Computed values

According to MACE-MPA-0 (machine-learned potential), Cu2Ag2SO (Cmm2) (remark: doubtful: the cell and its end members may not have kept one structure) has an alloy formation enthalpy from the P-43m parent compounds Ag4SO and Cu4SO of -13.60 meV/atom.